Relaxed structures from a DFT study of Zn on Hf's site near the interface of amorphous HfO2 on amorphous InGa3Zn2O8

They can include metastable forms and reference structures, such as a clean host or a free molecule. Learned potentials proposed many of the starting structures, and made any amorphous part.

A periodic cell (Ga30Hf39In10O160Zn21, charge +1, net moment 1 μB), relaxed in r2SCAN:
260
Lattice="11 0 0 0 11 0 0 0 25.96" pbc="T T T"
Ga 0.812 4.85 0.161
O 0.66 1.317 0.363
Ga 1.866 9.297 0.524
O 4.258 0.061 0.61
O 4.51 5.434 0.842
O 3.52 8.43 0.844
O 6.346 9.085 0.769
Zn 4.71 1.954 0.903
O 0.432 8.111 0.895
O 10.199 5.849 0.986
O 7.461 10.024 1.037
In 9.783 2.34 1.078
Zn 7.222 0.944 1.659
O 1.785 5.47 1.657
O 7.198 5.706 1.724
In 9.931 9.722 1.803
Ga 4.648 9.715 1.933
O 1.153 10.344 1.929
Zn 6.977 7.627 2.045
Ga 1.468 1.266 2.109
Zn 5.671 4.455 2.124
O 3.182 2.044 2.185
O 6.165 2.555 2.197
Ga 0.531 6.74 2.295
In 3.521 6.7 2.285
O 8.892 7.908 2.308
O 9.263 0.679 2.37
O 0.575 2.963 2.395
Ga 8.919 5.44 2.509
O 8.891 3.571 2.56
Zn 2.658 3.844 2.72
O 5.203 7.917 2.915
O 5.876 10.992 2.942
O 1.797 7.798 3.118
O 3.49 10.109 3.388
O 4.229 4.895 3.458
Zn 4.144 0.965 3.634
O 10.581 5.741 3.552
Zn 7.55 2.763 3.675
Ga 1.683 9.615 3.69
Ga 0.187 4.009 3.898
O 1.206 0.702 4.041
O 10.324 9.578 3.988
O 8.155 6.007 4.228
In 10.106 0.718 4.452
In 9.02 7.925 4.469
Ga 6.761 10.579 4.475
O 1.895 4.216 4.597
O 7.048 8.805 4.71
Ga 5.342 7.796 4.76
O 8.041 0.935 4.904
O 10.246 2.899 5.025
O 3.456 6.891 4.991
O 6.634 3.502 5.144
O 3.738 1.873 5.239
Ga 3.446 5.048 5.2
Ga 7.225 5.16 5.536
O 1.681 9.327 5.57
O 5.895 6.375 5.76
O 5.919 0.199 5.995
In 1.932 1.198 5.983
Zn 5.051 2.87 6.166
Ga 2.76 8.025 6.213
O 9.754 7.852 6.423
O 4.585 8.673 6.418
O 10.806 0.285 6.519
Zn 0.015 9.296 6.588
Ga 7.488 1.108 6.75
Ga 10.463 3.34 6.794
O 4.045 4.465 6.875
Ga 4.762 10.381 7.128
O 1.068 2.576 7.311
O 10.564 5.087 7.303
O 7.968 5.163 7.255
O 3.051 0.007 7.41
Zn 5.684 7.206 7.439
O 6.305 2.291 7.589
O 9.082 2.27 7.553
Ga 9.152 6.579 7.606
O 2.003 7.441 7.772
O 8.31 10.723 7.772
Ga 9.948 0.562 8.192
O 7.428 7.622 8.24
Zn 0.945 5.837 8.295
O 0.384 9.817 8.637
In 7.71 3.59 8.662
O 5.766 10.417 8.674
Ga 4.214 4.644 8.794
O 4.555 6.637 8.907
Ga 7.474 9.395 8.852
Ga 2.194 10.314 8.894
Zn 1.784 2.612 9.014
Zn 5.465 1.552 9.2
O 3.803 2.825 9.182
O 10.214 6.873 9.204
Ga 2.859 7.367 9.481
O 6.031 4.605 9.596
O 2.389 5.438 9.612
O 3.459 9.163 9.602
O 1.966 0.746 9.981
O 9.91 0.989 10.018
Ga 10.737 8.669 9.993
O 7.17 2.034 10.088
O 8.969 9.306 10.117
In 6.341 6.625 10.202
O 8.869 4.147 10.436
O 6.452 8.81 10.483
O 1.338 7.821 10.614
Ga 4.909 9.894 10.603
Ga 9.569 5.857 10.678
O 4.864 0.725 10.82
O 1.182 3.121 10.76
Ga 8.323 0.923 11.011
Zn 0.485 0.43 11.128
In 3.289 2.005 11.24
O 8.165 6.846 11.207
Ga 1.861 4.789 11.439
Zn 7.211 3.484 11.542
O 3.578 4.041 11.699
O 10.984 5.302 11.69
Ga 7.991 8.797 11.682
O 5.071 6.73 11.881
O 0.08 9.596 11.863
In 10.269 3.152 12.034
O 7.727 10.661 12.206
O 4.61 9.472 12.385
O 8.328 2.107 12.489
Ga 1.124 8.039 12.504
Ga 4.74 5.096 12.561
O 10.957 1.291 12.789
O 2.117 6.321 12.836
O 2.794 0.922 12.934
O 6.27 4.187 12.979
Zn 5.706 8.087 13.18
O 1.288 3.709 13.317
O 10.586 7.393 13.415
O 7.606 8.229 13.382
Zn 10.367 10.426 13.46
Zn 3.451 10.217 13.636
O 9.709 4.199 13.833
Hf 0.259 5.51 13.89
O 2.12 8.637 14.04
Hf 7.394 0.819 14.088
Hf 1.523 1.915 14.114
O 4.331 5.266 14.407
Zn 8.937 7.428 14.576
O 5.7 2.057 14.703
Hf 3.178 6.935 14.727
O 8.924 10.696 14.718
O 4.923 7.976 14.944
O 0.569 10.888 15.04
Hf 5.799 4.048 15.061
O 8.415 2.147 15.332
O 6.119 10.632 15.253
O 1.671 5.671 15.386
O 2.969 2.414 15.502
O 3.311 10.568 15.53
O 7.389 5.071 15.618
O 10.092 5.947 15.634
O 0.288 2.323 15.702
Hf 9.19 4.06 15.857
Hf 9.925 0.887 16.086
Hf 4.587 1.008 16.11
O 7.956 7.899 16.17
Hf 1.557 9.499 16.164
Hf 6.166 8.887 16.437
O 2.696 7.707 16.602
O 10.99 8.135 16.699
O 5.424 4.013 17.048
Hf 1.813 3.034 17.147
O 10.978 4.165 17.119
Hf 0.698 6.242 17.108
O 10.151 10.415 17.462
O 5.948 1.253 17.582
O 5.48 7.211 17.551
O 9.524 1.896 17.845
O 8.461 4.321 17.768
Hf 6.867 5.652 17.83
Hf 9.14 8.531 17.753
O 3.498 1.931 17.884
O 4.941 9.746 17.915
O 7.501 9.744 17.874
O 2.158 10.117 17.891
O 2.203 4.862 18.023
Hf 3.683 8.113 18.445
O 1.042 1.769 18.503
O 8.241 6.895 18.715
Hf 5.271 2.874 18.801
Hf 10.062 3.709 18.949
O 10.752 5.818 18.936
O 1.661 7.547 18.996
Hf 6.433 0.002 19.201
Hf 10.13 0.479 19.2
Hf 2.705 0.53 19.31
O 6.172 4.758 19.483
O 10.134 8.492 19.561
O 3.847 6.477 19.679
O 6.93 2.131 19.772
Hf 1.79 5.656 19.935
O 4.647 0.978 19.951
O 3.252 9.453 20.097
O 8.414 10.852 20.066
O 0.8 10.835 20.181
O 0.767 3.921 20.311
O 9.903 2.115 20.421
O 4.21 3.51 20.448
O 8.921 4.598 20.387
Hf 9.457 6.583 20.495
Hf 0.983 8.822 20.541
O 6.179 9.825 20.906
O 2.384 1.665 21.078
Hf 7.51 3.384 21.24
Hf 4.726 5.388 21.243
O 0.397 6.818 21.286
O 8.042 7.753 21.349
Hf 0.575 2.294 21.513
Hf 8.172 9.693 21.735
O 2.659 5.659 21.772
Hf 4.408 9.137 21.866
O 10.345 9.486 21.947
Hf 4.175 2.103 22.034
O 5.293 7.266 21.999
O 6.618 5.016 22.058
O 2.264 8.488 22.19
O 4.221 0.061 22.481
O 6.186 2.256 22.479
O 9.083 5.891 22.676
O 8.646 2.873 22.856
O 4.228 4.064 22.944
Hf 7.153 6.815 23.041
O 0.486 3.503 23.099
Hf 1.581 6.814 23.11
O 0.485 0.962 23.203
O 7.127 8.905 23.431
O 8.782 10.86 23.408
Hf 9.663 4.348 23.798
Hf 10.781 10.169 23.767
O 3.144 1.752 23.996
O 0.279 8.2 24.023
O 4.382 9.048 23.957
Hf 7.029 2.371 24.376
O 0.194 5.811 24.549
O 5.696 6.162 24.518
O 2.937 6.384 24.501
Hf 3.927 10.89 24.532
O 6.076 0.448 24.601
Hf 1.279 2.223 24.652
Hf 4.102 4.672 24.876
O 8.219 7.036 24.946
O 1.898 10.244 24.912
Hf 7.594 10.189 24.91
O 7.996 4.114 24.968
Zn 4.386 7.566 25.122
O 5.397 3.086 25.391
Hf 10.092 7.383 25.435
O 10.62 3.485 25.512
O 2.288 3.851 25.457
O 9.644 9.573 25.534
O 8.175 1.372 25.826
Zn 7.084 5.601 25.787

A periodic cell (Ga30Hf39In10O160Zn21), relaxed in r2SCAN:
260
Lattice="11 0 0 0 11 0 0 0 25.96" pbc="T T T"
Ga 0.862 4.781 0.184
O 0.626 1.227 0.443
Ga 1.847 9.246 0.502
O 4.179 0.063 0.618
O 4.462 5.352 0.819
O 0.401 8.048 0.837
O 3.495 8.39 0.817
O 6.393 9.329 0.765
Zn 4.68 1.94 0.914
O 10.064 5.813 0.977
In 9.762 2.267 1.151
Zn 7.199 0.898 1.667
O 1.762 5.444 1.664
O 7.162 5.74 1.721
Zn 7.024 7.73 1.713
Ga 4.783 9.681 1.837
In 10.048 9.709 1.879
O 1.2 10.269 1.967
Zn 5.674 4.462 2.145
Ga 1.473 1.25 2.156
O 3.174 2.039 2.206
O 6.105 2.55 2.214
Ga 0.511 6.728 2.264
In 3.541 6.684 2.271
O 8.879 8.013 2.304
O 9.258 0.608 2.422
O 0.551 2.945 2.425
Ga 8.871 5.388 2.505
O 8.829 3.522 2.563
Zn 2.678 3.832 2.752
O 5.248 7.886 2.838
O 6.011 10.986 2.906
O 1.81 7.774 3.073
O 3.64 10.092 3.347
O 4.229 4.912 3.454
O 10.567 5.731 3.515
Zn 4.214 0.969 3.612
Zn 7.496 2.726 3.694
Ga 1.872 9.58 3.661
Ga 0.204 4.027 3.918
O 1.23 0.679 4.031
O 10.24 9.582 4.141
O 8.155 5.961 4.217
In 8.925 7.901 4.448
In 10.119 0.749 4.478
Ga 6.804 10.591 4.5
O 1.91 4.244 4.6
Ga 5.348 7.796 4.695
O 7.014 8.816 4.754
O 8.055 0.968 4.927
O 10.264 2.915 5.038
O 3.459 6.914 4.97
O 6.575 3.525 5.114
O 3.747 1.872 5.207
Ga 3.471 5.072 5.204
Ga 7.208 5.151 5.538
O 1.743 9.33 5.517
O 5.897 6.393 5.734
O 5.921 0.228 5.98
In 1.956 1.192 5.983
Zn 5.049 2.848 6.185
Ga 2.788 8.031 6.234
Zn 10.94 9.316 6.279
O 9.742 7.814 6.379
O 4.596 8.68 6.4
O 10.856 0.291 6.504
Ga 7.522 1.102 6.785
Ga 10.478 3.325 6.822
O 4.062 4.474 6.862
Ga 4.785 10.379 7.123
O 7.975 5.154 7.243
O 1.103 2.586 7.3
O 10.57 5.075 7.33
O 3.068 0.006 7.402
Zn 5.699 7.235 7.415
O 9.117 2.242 7.575
O 6.339 2.299 7.577
Ga 9.157 6.576 7.6
O 2.009 7.449 7.771
O 8.359 10.693 7.754
Ga 10.013 0.481 8.218
O 7.439 7.617 8.242
Zn 0.942 5.858 8.315
O 5.814 10.4 8.633
In 7.732 3.582 8.666
O 0.366 9.885 8.66
Ga 4.237 4.658 8.785
O 4.564 6.645 8.882
Ga 7.474 9.397 8.854
Ga 2.194 10.333 8.89
Zn 1.795 2.644 9.016
Zn 5.491 1.532 9.189
O 3.797 2.864 9.168
O 10.222 6.894 9.194
Ga 2.872 7.386 9.48
O 6.048 4.613 9.586
O 2.392 5.47 9.63
O 3.47 9.178 9.574
O 1.978 0.771 9.979
O 9.924 0.994 10.036
Ga 10.736 8.7 9.985
O 7.198 2.052 10.094
O 8.964 9.321 10.132
In 6.353 6.635 10.188
O 8.887 4.164 10.44
O 6.446 8.822 10.49
O 1.338 7.857 10.604
Ga 9.577 5.879 10.672
Ga 4.887 9.889 10.661
O 4.871 0.71 10.799
O 1.151 3.148 10.753
Ga 8.332 0.934 11.016
Zn 0.503 0.459 11.14
In 3.335 1.997 11.21
O 8.172 6.858 11.199
Ga 1.864 4.799 11.433
Zn 7.223 3.483 11.54
O 3.567 4.023 11.714
O 10.99 5.333 11.695
Ga 7.975 8.806 11.694
O 5.092 6.688 11.862
O 0.098 9.629 11.874
In 10.275 3.165 12.018
O 7.721 10.685 12.219
O 4.52 9.369 12.376
O 8.353 2.117 12.506
Ga 4.756 5.072 12.539
Ga 1.138 8.07 12.496
O 10.986 1.318 12.815
O 2.123 6.349 12.828
O 2.821 0.957 12.937
O 6.277 4.158 12.994
Zn 5.701 8.068 13.181
O 1.301 3.747 13.323
O 10.597 7.423 13.408
O 7.602 8.251 13.386
Zn 10.38 10.442 13.47
Zn 3.477 10.239 13.62
O 9.723 4.213 13.836
Hf 0.258 5.542 13.875
Hf 7.423 0.833 14.086
Hf 1.56 1.961 14.097
O 2.114 8.647 14.063
O 4.323 5.263 14.39
Zn 8.928 7.462 14.534
O 5.733 2.062 14.716
Hf 3.188 6.945 14.703
O 8.939 10.717 14.739
O 4.929 7.964 14.965
Hf 5.778 4.053 15.057
O 0.556 10.861 15.057
O 8.456 2.173 15.349
O 6.131 10.641 15.267
O 1.673 5.69 15.371
O 3.025 2.458 15.496
O 3.331 10.59 15.52
O 7.358 5.096 15.628
O 10.086 5.986 15.627
O 0.375 2.273 15.738
Hf 9.165 4.114 15.84
Hf 9.946 0.903 16.105
Hf 4.601 1.022 16.105
O 7.954 7.924 16.148
Hf 1.589 9.504 16.138
Hf 6.161 8.886 16.417
O 2.716 7.703 16.597
O 0.005 8.165 16.689
Hf 1.826 3.046 17.14
O 5.437 3.998 17.064
O 10.963 4.162 17.087
Hf 0.707 6.263 17.081
O 10.111 10.437 17.496
O 5.944 1.235 17.609
O 5.481 7.193 17.56
Hf 9.139 8.558 17.706
O 8.454 4.327 17.77
Hf 6.838 5.634 17.842
O 3.498 1.928 17.884
O 9.524 1.893 17.886
O 4.937 9.716 17.935
O 7.491 9.746 17.877
O 2.149 10.164 17.877
O 2.195 4.868 18.011
Hf 3.692 8.081 18.439
O 1.047 1.843 18.553
O 8.219 6.92 18.698
Hf 5.278 2.853 18.813
Hf 10.062 3.699 18.938
O 10.751 5.808 18.888
O 1.665 7.552 18.949
Hf 6.393 10.948 19.208
Hf 10.064 0.469 19.252
Hf 2.661 0.555 19.299
O 6.127 4.76 19.504
O 10.111 8.508 19.533
O 3.834 6.455 19.694
O 6.917 2.134 19.818
Hf 1.785 5.666 19.924
O 4.623 0.953 19.97
O 3.193 9.437 20.11
O 8.357 10.829 20.117
O 0.769 10.85 20.165
O 4.175 3.467 20.44
O 0.726 3.944 20.356
O 8.892 4.615 20.366
Hf 9.474 6.612 20.374
O 9.862 2.125 20.466
Hf 1.006 8.828 20.523
O 6.134 9.7 20.853
O 2.359 1.64 21.129
Hf 4.702 5.313 21.233
O 0.441 6.867 21.166
Hf 7.557 3.357 21.284
Hf 0.561 2.307 21.546
O 8.132 7.625 21.522
O 2.614 5.617 21.768
Hf 8.136 9.622 21.755
Hf 4.336 9.114 21.87
O 10.32 9.496 21.916
Hf 4.18 2.058 22.03
O 5.187 7.212 22.011
O 6.676 5.038 22.083
O 2.207 8.454 22.22
O 4.25 0.016 22.488
O 6.205 2.213 22.513
O 9.765 5.721 22.53
O 8.659 2.84 22.933
O 4.234 4.008 22.927
Hf 1.47 6.735 23.093
Hf 6.885 6.879 23.108
O 0.403 0.908 23.226
O 0.528 3.42 23.195
O 6.902 8.918 23.35
O 8.698 10.673 23.472
O 8.932 6.204 23.644
Hf 10.684 10.113 23.77
O 3.141 1.68 23.992
Hf 9.695 4.215 23.982
O 0.125 8.129 24.014
O 4.288 8.977 23.968
Hf 7.008 2.212 24.422
O 2.896 6.28 24.439
O 6.075 0.313 24.638
O 5.639 6.087 24.551
Hf 3.944 10.837 24.551
Hf 1.287 2.069 24.697
O 0.246 5.754 24.673
Hf 4.051 4.57 24.863
O 1.845 10.237 24.917
Hf 7.474 9.856 25.044
O 7.981 3.97 25.118
Zn 4.261 7.491 25.141
O 7.886 7.455 25.312
O 5.375 2.988 25.353
Hf 9.93 7.32 25.45
O 2.294 3.715 25.51
O 10.65 3.379 25.588
O 9.541 9.548 25.657
Zn 7.059 5.52 25.789
O 8.111 1.198 25.95

A periodic cell (Ga30Hf39In10O160Zn21), relaxed in r2SCAN:
260
Lattice="11 0 0 0 11 0 0 0 25.96" pbc="T T T"
O 6.185 8.487 0.043
Ga 0.85 4.836 0.177
O 0.633 1.331 0.387
Ga 1.825 9.323 0.545
O 4.292 0.019 0.65
O 4.552 5.434 0.808
Zn 4.746 1.926 0.932
O 0.419 8.133 0.918
O 3.453 8.457 0.887
O 10.272 5.84 0.963
In 9.75 2.399 1.104
O 7.6 9.906 1.246
Zn 7.237 0.815 1.693
O 1.835 5.49 1.654
O 7.186 5.838 1.71
Zn 7.048 7.911 1.714
In 9.826 9.739 1.799
Ga 4.51 9.715 2.011
O 1.112 10.369 1.952
Ga 1.436 1.287 2.128
Zn 5.729 4.487 2.106
O 3.176 2.045 2.179
O 6.222 2.556 2.169
In 3.562 6.72 2.252
Ga 0.565 6.759 2.294
O 8.926 7.787 2.33
O 9.299 0.761 2.431
O 0.584 3.008 2.394
O 8.889 3.689 2.548
Ga 8.907 5.585 2.515
Zn 2.67 3.857 2.714
O 5.253 8.031 2.833
O 5.822 0.019 2.959
O 1.812 7.82 3.128
O 4.261 4.913 3.426
O 3.428 10.149 3.47
Zn 7.575 2.82 3.649
O 10.602 5.79 3.55
Zn 4.113 1.001 3.663
Ga 1.607 9.627 3.703
Ga 0.179 4.056 3.891
O 10.286 9.589 3.962
O 1.185 0.736 4.064
O 8.198 6.005 4.289
In 10.096 0.739 4.478
In 9.003 7.938 4.492
Ga 6.744 10.617 4.481
O 1.905 4.268 4.576
Ga 5.381 7.831 4.697
O 7.054 8.851 4.728
O 8.031 0.952 4.922
O 3.494 6.925 4.932
O 10.244 2.939 5.021
O 6.628 3.52 5.124
O 3.709 1.936 5.246
Ga 3.471 5.079 5.168
Ga 7.218 5.169 5.551
O 1.634 9.315 5.574
O 5.907 6.417 5.726
O 5.883 0.244 5.984
In 1.918 1.233 5.997
Zn 5.055 2.894 6.167
Ga 2.768 8.04 6.167
O 9.732 7.886 6.448
O 4.582 8.697 6.382
O 10.804 0.303 6.538
Zn 0.014 9.303 6.648
Ga 7.468 1.124 6.756
Ga 10.447 3.377 6.791
O 4.065 4.512 6.85
Ga 4.751 10.39 7.122
O 1.052 2.617 7.313
O 10.545 5.123 7.299
O 7.945 5.181 7.277
O 3.036 0.018 7.398
Zn 5.668 7.239 7.41
O 6.305 2.319 7.585
O 9.081 2.3 7.558
Ga 9.128 6.603 7.618
O 2.019 7.446 7.737
O 8.304 10.75 7.778
Ga 9.932 0.604 8.197
O 7.41 7.642 8.241
Zn 0.935 5.87 8.282
O 5.77 10.416 8.646
In 7.698 3.603 8.676
O 0.389 9.822 8.651
Ga 4.213 4.665 8.776
O 4.551 6.657 8.886
Ga 7.454 9.418 8.855
Ga 2.195 10.336 8.897
Zn 1.773 2.651 9.017
Zn 5.461 1.552 9.19
O 3.778 2.863 9.161
O 10.208 6.893 9.209
Ga 2.856 7.389 9.46
O 6.017 4.621 9.594
O 2.377 5.464 9.604
O 3.458 9.181 9.59
O 1.95 0.773 9.973
O 9.91 1.004 10.028
Ga 10.727 8.687 10.007
O 7.174 2.047 10.091
O 8.955 9.327 10.125
In 6.332 6.644 10.187
O 8.871 4.159 10.445
O 6.437 8.832 10.488
O 1.339 7.837 10.609
Ga 9.565 5.87 10.681
Ga 4.884 9.903 10.65
O 4.84 0.729 10.798
O 1.158 3.145 10.765
Ga 8.316 0.932 11.014
Zn 0.485 0.446 11.138
In 3.295 2.013 11.224
O 8.157 6.859 11.193
Ga 1.855 4.815 11.423
Zn 7.218 3.48 11.55
O 3.556 4.043 11.7
O 10.982 5.324 11.696
Ga 7.97 8.806 11.687
O 5.082 6.71 11.872
O 0.084 9.609 11.861
In 10.274 3.156 12.033
O 7.707 10.677 12.212
O 4.559 9.419 12.391
O 8.344 2.109 12.499
Ga 4.742 5.086 12.544
Ga 1.135 8.049 12.502
O 10.971 1.297 12.809
O 2.115 6.33 12.832
O 2.802 0.94 12.935
O 6.254 4.156 12.981
Zn 5.7 8.078 13.19
O 1.282 3.72 13.339
O 10.592 7.412 13.416
O 7.604 8.241 13.384
Zn 10.372 10.422 13.469
Zn 3.462 10.23 13.639
O 9.709 4.207 13.825
Hf 0.256 5.525 13.889
Hf 7.404 0.815 14.09
Hf 1.543 1.933 14.117
O 2.118 8.635 14.053
O 4.315 5.261 14.391
Zn 8.932 7.454 14.56
O 5.714 2.042 14.706
Hf 3.182 6.939 14.723
O 8.924 10.691 14.728
O 4.925 7.962 14.964
O 0.551 10.845 15.049
Hf 5.765 4.036 15.057
O 8.442 2.147 15.337
O 6.126 10.627 15.27
O 1.667 5.684 15.384
O 3.002 2.434 15.508
O 3.311 10.578 15.534
O 7.355 5.072 15.609
O 10.081 5.96 15.629
O 0.348 2.257 15.746
Hf 9.159 4.084 15.835
Hf 9.93 0.872 16.103
Hf 4.595 1.005 16.118
O 7.957 7.902 16.168
Hf 1.564 9.487 16.165
Hf 6.165 8.877 16.439
O 2.705 7.7 16.61
O 10.996 8.129 16.712
O 5.411 3.963 17.039
O 10.968 4.153 17.088
Hf 0.698 6.232 17.109
Hf 1.819 3.018 17.161
O 10.123 10.404 17.489
O 5.944 1.226 17.606
O 5.48 7.192 17.558
O 8.45 4.293 17.744
Hf 6.861 5.639 17.826
Hf 9.137 8.512 17.759
O 3.49 1.903 17.897
O 9.518 1.867 17.871
O 4.938 9.72 17.927
O 7.493 9.718 17.901
O 2.132 10.141 17.892
O 2.19 4.846 18.034
Hf 3.688 8.083 18.452
O 1.031 1.802 18.558
O 8.244 6.867 18.702
Hf 5.269 2.856 18.814
Hf 10.064 3.677 18.928
O 10.758 5.79 18.934
O 1.659 7.528 18.994
Hf 10.094 0.45 19.236
Hf 6.419 10.967 19.22
Hf 2.686 0.519 19.331
O 6.101 4.767 19.446
O 10.142 8.464 19.558
O 3.834 6.458 19.693
O 6.922 2.106 19.792
O 4.635 0.949 19.976
Hf 1.785 5.641 19.956
O 3.245 9.439 20.087
O 8.388 10.828 20.106
O 0.778 10.819 20.196
O 0.74 3.917 20.343
O 8.876 4.558 20.311
O 4.186 3.466 20.448
O 9.862 2.104 20.451
Hf 9.476 6.532 20.486
Hf 0.977 8.797 20.536
O 6.162 9.781 20.922
O 2.369 1.636 21.123
Hf 4.742 5.337 21.226
Hf 7.597 3.284 21.277
O 0.421 6.815 21.296
O 8.062 7.712 21.329
Hf 0.557 2.284 21.533
O 2.667 5.626 21.79
Hf 8.132 9.654 21.787
Hf 4.397 9.082 21.871
Hf 4.189 2.06 22.044
O 6.646 4.929 22.008
O 5.308 7.207 21.991
O 10.301 9.471 21.954
O 2.29 8.473 22.167
O 4.226 0.01 22.502
O 6.215 2.179 22.501
O 9.127 5.772 22.548
O 8.694 2.815 22.915
O 4.252 4.012 22.935
Hf 7.207 6.719 22.983
O 0.477 3.473 23.125
Hf 1.669 6.812 23.136
O 0.431 0.942 23.229
O 7.149 8.765 23.448
O 8.688 10.775 23.476
Hf 9.668 4.351 23.847
Hf 10.688 10.159 23.766
O 4.328 8.998 23.947
O 3.149 1.71 24.008
O 0.341 8.216 24.02
Hf 7.061 2.247 24.404
O 0.29 5.798 24.521
O 5.784 6.027 24.461
O 3.101 6.451 24.505
Hf 3.919 10.848 24.557
O 6.073 0.351 24.658
Hf 1.281 2.187 24.667
O 8.394 6.756 24.81
Hf 4.147 4.63 24.863
O 8.016 3.99 25.023
O 1.899 10.289 24.952
Hf 7.473 9.972 25.067
Zn 4.65 7.566 25.173
O 5.412 3.019 25.376
O 2.311 3.846 25.433
Hf 10.168 7.353 25.415
O 10.647 3.487 25.53
O 9.587 9.455 25.518
Zn 7.14 5.529 25.796
O 8.16 1.301 25.92
